Calculated properties

r²SCAN gives a neutral Cu vacancy in Cu2LaGe2 in I4/mmm, #139 (copper chemical potential at its upper limit) a formation energy without structural relaxation of 0.94 eV and a Δμ_tot of 0.0 Bohr magnetons.
r2SCAN+U predicts that a neutral La vacancy in infinite-layer NiLaO2 (lanthanum chemical potential at its upper limit) has a formation energy without structural relaxation of 7.36 eV and a Δμ_tot of 0.0 Bohr magnetons.
r²SCAN gives a neutral Ge vacancy in Ni2TiGe in Fm-3m (Ge-rich) (remark: ends as Ni on Ge's site beside a vacancy of Ni) a formation energy without structural relaxation of 3.01 eV and a Δμ_tot of 0.0 Bohr magnetons.
r²SCAN gives a neutral Ge vacancy in Cr6YGe6 in Amm2, #38 (Wyckoff position 4e at (0.5, 0.16, 0.51), Ge-rich limit) a formation energy without structural relaxation of 2.01 eV and a Δμ_tot of 0.8 Bohr magnetons.
r²SCAN gives a neutral Ca vacancy in InCa2 in Pnma, #62 (4c site (0.03, 0.25, 0.2), under Ca-rich conditions) a formation energy without structural relaxation of 2.08 eV.
r²SCAN gives a neutral Gd vacancy in Zr3Gd4O12 in P-1, #2 (Wyckoff 2i, x = 0.38, y = 0.7, z = 0.87, gadolinium-rich growth) a formation energy without structural relaxation of 15.53 eV and a Δμ_tot of 6 Bohr magnetons.
r2SCAN+rVV10 predicts that a neutral In vacancy in InSb2Te4 in R-3m, #166 (indium chemical potential at its upper limit) has a formation energy without structural relaxation of 0.66 eV.
r²SCAN predicts that a neutral Se vacancy in GaMo4Se8 in F-43m (site 16e at 0.14 0.14 0.14, Se-rich) has a formation energy without structural relaxation of 3.70 eV and a Δμ_tot of 0.0 Bohr magnetons.
r²SCAN predicts that a neutral Ge vacancy in L12 Fe3Ge (germanium chemical potential at its upper limit) has a formation energy without structural relaxation of 2.54 eV and a Δμ_tot of -0.3 Bohr magnetons.
r²SCAN predicts that a neutral Hf vacancy in ordered Hf0.5Ti0.5N in I41/amd, #141 (hafnium chemical potential at its upper limit) has a formation energy without structural relaxation of 3.70 eV and a Δμ_tot of 0.0 Bohr magnetons.
r²SCAN gives a neutral La vacancy in MnLa4OSe6 in P63mc, #186 (Wyckoff position 2b at (1/3, 2/3, 0), in the La-rich limit) a formation energy without structural relaxation of 9.03 eV.
r²SCAN predicts that a neutral Cr vacancy in tongbaite (Cr3C2) (4c site (0.02, 0.25, 0.1), under Cr-rich conditions) has a formation energy without structural relaxation of 2.16 eV and a Δμ_tot of 4.9 Bohr magnetons.
r2SCAN+rVV10 gives a neutral Bi vacancy in BiSbTe3 in R3m, #160 (bismuth chemical potential at its upper limit) a formation energy without structural relaxation of 2.23 eV.
r²SCAN predicts that a neutral Hg vacancy in SrHg3 in P63/mmc (Hg-rich) has a formation energy without structural relaxation of 0.70 eV.
r²SCAN predicts that a neutral S vacancy in Al2CuAgS4 in I-42m, #121 (sulfur chemical potential at its upper limit) has a formation energy without structural relaxation of 4.46 eV and a Δμ_tot of 0.0 Bohr magnetons.
r²SCAN gives a neutral Ba vacancy in Mg2BaGe2 in I4/mmm, #139 (barium chemical potential at its upper limit) a formation energy without structural relaxation of 3.12 eV.
r²SCAN predicts that a neutral La vacancy in Cu6La2Ba4O13 in Fmmm, #69 (lanthanum chemical potential at its upper limit) has a formation energy without structural relaxation of 13.18 eV.
r²SCAN predicts that a neutral La vacancy in InAuLa in P-62m, #189 (lanthanum chemical potential at its upper limit) has a formation energy without structural relaxation of 3.27 eV.
r²SCAN predicts that a neutral Pt vacancy in SrPt2 in Fd-3m (Pt-rich) has a formation energy without structural relaxation of 2.25 eV and a Δμ_tot of 0.0 Bohr magnetons.
r²SCAN predicts that a neutral Mg vacancy in Sr11Mg2Si10 in C2/m (Mg-rich) has a formation energy without structural relaxation of 2.11 eV and a Δμ_tot of 0.2 Bohr magnetons.
r²SCAN predicts that a neutral Hf vacancy in Hf3GeO8 in P-43m, #215 (hafnium chemical potential at its upper limit) has a formation energy without structural relaxation of 19.01 eV and a Δμ_tot of 2 Bohr magnetons.
r²SCAN predicts that a neutral Si vacancy in VCoSi in Pnma (Si-rich) has a formation energy without structural relaxation of 4.58 eV and a Δμ_tot of 0.2 Bohr magnetons.
r²SCAN predicts that a neutral O vacancy in V3AlO9 in C2/c, #15 (8f position, fractional coordinates 0.17, 0.04, 0.85, oxygen-rich environment) has a formation energy without structural relaxation of 5.47 eV and a Δμ_tot of 2 Bohr magnetons.
r²SCAN predicts that a neutral Cu vacancy in MgCu2SiSe4 in Pmn21, #31 (copper chemical potential at its upper limit) has a formation energy without structural relaxation of 0.39 eV.